Simulation summary

PBEsol gives V_Rh[0] in Zr-Rh-Ni-In compound ZrRhNiIn in F-43m (32-atom cell) a density of states within about 0.4 eV of the Fermi energy of 0.752 states/eV per atom.
PBEsol gives V_Cr[0] in Ti2Cr2CN3 in R-3m (32-atom cell) (remark: doubtful) a density of states within about 0.4 eV of the Fermi energy of 0.600 states/eV per atom, a spin polarization P close to the Fermi level of 9.99 %, a cell spin magnetic moment of 1.517 μ_B and a maximum spin magnetic moment on a single atom of 1.322 μ_B.